HSE06+rVV10 on r2SCAN+rVV10 geometries predicts that one K atom on free-standing monolayer 1H-MoTe2 with two Te vacancies, one in each face and as close as they can be (where it lands, in a periodic sheet of 61 atoms) has a HOMO level, with the atom-side vacuum level as zero of -4.50 eV and a LUMO level, with the atom-side vacuum level as zero of -3.39 eV.
r2SCAN+rVV10 predicts that one Sb atom on a substrate-free InSe single layer with an isolated Se vacancy in the uppermost Se plane (deposited from above, final relaxed position, 63 atoms in the periodic sheet) has a HOMO level, with the atom-side vacuum level as zero of -6.02 eV and a LUMO level, with the atom-side vacuum level as zero of -5.42 eV.
HSE06+rVV10 on r2SCAN+rVV10 geometries predicts that Nb/1H-WSe<sub>2</sub> monolayer with one upper-face Se monovacancy (one Nb atom, no substrate) (deposited from above, final relaxed position, 80 atoms in the periodic sheet) has a HOMO level, with the atom-side vacuum level as zero of -4.71 eV and a LUMO level, with the atom-side vacuum level as zero of -3.40 eV.
r2SCAN+rVV10 gives one Cd atom on a perfect, vacancy-free 1T-ZrS<sub>2</sub> ML sheet (freestanding) (adsorbed state, 48-atom supercell of the sheet) a HOMO level, with the atom-side vacuum level as zero of -5.53 eV and a LUMO level, with the atom-side vacuum level as zero of -5.09 eV.
r2SCAN+rVV10 gives lone silver atom on a free-standing one-layer 1H-WSe<sub>2</sub> membrane with one vacant Se column (two Se atoms missing) (adsorbed state, 79-atom supercell of the sheet) a HOMO level, with the atom-side vacuum level as zero of -4.42 eV and a LUMO level, with the atom-side vacuum level as zero of -3.98 eV.
HSE06+rVV10 on r2SCAN+rVV10 geometries predicts that one Pd atom on free-standing pristine monolayer 1T-HfS2 (where it lands, in a periodic sheet of 48 atoms) has a HOMO level, with the atom-side vacuum level as zero of -6.66 eV and a LUMO level, with the atom-side vacuum level as zero of -4.77 eV.
HSE06+rVV10 on r2SCAN+rVV10 geometries gives lone gallium atom on a free-standing one-layer 1H-MoSe<sub>2</sub> membrane with one vacant Se column (two Se atoms missing) (adsorbed state, 79-atom supercell of the sheet) a HOMO level, with the atom-side vacuum level as zero of -5.34 eV and a LUMO level, with the atom-side vacuum level as zero of -4.27 eV.
HSE06+rVV10 on r2SCAN+rVV10 geometries predicts that Pt single atom on suspended monolayer h-BN with a single V_N defect (deposited from above, final relaxed position, 71 atoms in the periodic sheet) has a HOMO level, with the atom-side vacuum level as zero of -3.97 eV and a LUMO level, with the atom-side vacuum level as zero of -2.31 eV.
r2SCAN+rVV10 gives single Nb atom on freestanding h-BN monolayer with a 21.8° tilt grain boundary of pentagon-heptagon (5-7) pairs containing B-B bonds (deposited from above, final relaxed position, 96 atoms in the periodic sheet) (remark: the cell has a second, opposite boundary) a HOMO level, with the atom-side vacuum level as zero of -3.71 eV and a LUMO level, with the atom-side vacuum level as zero of -2.49 eV.
HSE06+rVV10 on r2SCAN+rVV10 geometries gives one Zn atom on suspended single-layer 1H-MoSe<sub>2</sub> containing one Mo vacancy (adsorbed state, 80-atom supercell of the sheet) a HOMO level, with the atom-side vacuum level as zero of -5.68 eV and a LUMO level, with the atom-side vacuum level as zero of -4.94 eV.
HSE06+rVV10 on r2SCAN+rVV10 geometries predicts that Ga single atom on defective free-standing 1H-WS<sub>2</sub> monolayer with a seven-atom vacancy (1 W + its 6 S neighbours) (adsorbed state, 74-atom supercell of the sheet) has a HOMO level, with the atom-side vacuum level as zero of -6.05 eV and a LUMO level, with the atom-side vacuum level as zero of -5.28 eV.
HSE06+rVV10 on r2SCAN+rVV10 geometries predicts that Mn adatom on a free-standing 1T-PtS<sub>2</sub> monolayer with a nearest-neighbour S divacancy across the layer, one vacancy in the top and one in the bottom face (adsorbed state, 46-atom supercell of the sheet) has a HOMO level, with the atom-side vacuum level as zero of -6.06 eV and a LUMO level, with the atom-side vacuum level as zero of -4.81 eV.
r2SCAN+rVV10 predicts that single Zr atom on freestanding 1H-MoS<sub>2</sub> monolayer with two adjacent S vacancies in the top S layer (deposited from above, final relaxed position, 79 atoms in the periodic sheet) has a HOMO level, with the atom-side vacuum level as zero of -5.53 eV and a LUMO level, with the atom-side vacuum level as zero of -4.58 eV.
r2SCAN+rVV10 predicts that Rh adatom on a free-standing 1T-PtSe<sub>2</sub> monolayer with a nearest-neighbour Se divacancy across the layer, one vacancy in the top and one in the bottom face (adsorbed state, 46-atom supercell of the sheet) has a HOMO level, with the atom-side vacuum level as zero of -5.55 eV and a LUMO level, with the atom-side vacuum level as zero of -4.81 eV.
HSE06+rVV10 on r2SCAN+rVV10 geometries gives one Ni atom on free-standing monolayer h-BN with a single B vacancy, at 4% biaxial tension (adsorbed state, 71-atom supercell of the sheet) a HOMO level, with the atom-side vacuum level as zero of -6.51 eV and a LUMO level, with the atom-side vacuum level as zero of -4.74 eV.
HSE06+rVV10 on r2SCAN+rVV10 geometries gives Pb single atom on suspended monolayer h-BN with a single V_N defect (deposited from above, final relaxed position, 71 atoms in the periodic sheet) a HOMO level, with the atom-side vacuum level as zero of -4.81 eV and a LUMO level, with the atom-side vacuum level as zero of -3.17 eV.
HSE06+rVV10 on r2SCAN+rVV10 geometries gives single Zn atom on suspended single-layer 1T-HfS<sub>2</sub> with one V_S in the top face (deposited from above, final relaxed position, 47 atoms in the periodic sheet) a HOMO level, with the atom-side vacuum level as zero of -4.91 eV and a LUMO level, with the atom-side vacuum level as zero of -4.62 eV.
r2SCAN+rVV10 gives one Cr atom on free-standing monolayer h-BN with a divacancy (where it lands, in a periodic sheet of 70 atoms) a HOMO level, with the atom-side vacuum level as zero of -4.09 eV and a LUMO level, with the atom-side vacuum level as zero of -2.96 eV.
r2SCAN+rVV10 gives one Cu atom on free-standing monolayer 1H-WSe2 with two neighbouring Se vacancies in the upper face (where it lands from above, in a periodic sheet of 79 atoms) a HOMO level, with the atom-side vacuum level as zero of -4.66 eV and a LUMO level, with the atom-side vacuum level as zero of -4.22 eV.
HSE06+rVV10 on r2SCAN+rVV10 geometries predicts that one Pt atom on free-standing monolayer 1H-MoS2 with one Mo vacancy (where it lands, in a periodic sheet of 80 atoms) has a HOMO level, with the atom-side vacuum level as zero of -5.68 eV and a LUMO level, with the atom-side vacuum level as zero of -4.83 eV.
r2SCAN+rVV10 gives one Au atom on free-standing monolayer 1H-MoS2 with two S vacancies, one in each face and as close as they can be (where it lands, in a periodic sheet of 79 atoms) a HOMO level, with the atom-side vacuum level as zero of -5.10 eV and a LUMO level, with the atom-side vacuum level as zero of -4.57 eV.
HSE06+rVV10 on r2SCAN+rVV10 geometries predicts that one Li atom on suspended single-layer 1H-MoSe<sub>2</sub> containing one Mo vacancy (adsorbed state, 80-atom supercell of the sheet) has a HOMO level, with the atom-side vacuum level as zero of -5.61 eV and a LUMO level, with the atom-side vacuum level as zero of -4.94 eV.
r2SCAN+rVV10 predicts that one Sn atom on a perfect, vacancy-free 1T-SnS<sub>2</sub> ML sheet (freestanding) (adsorbed state, 48-atom supercell of the sheet) has a HOMO level, with the atom-side vacuum level as zero of -5.17 eV and a LUMO level, with the atom-side vacuum level as zero of -4.67 eV.
r2SCAN+rVV10 gives free-standing monolayer 1H-MoTe2 with one Mo vacancy (periodic boundary conditions, 62-atom sheet) an ε<sub>HOMO</sub> relative to E<sub>vac</sub> of -4.87 eV and an E<sub>LUMO</sub> − E<sub>vac</sub> of -4.43 eV.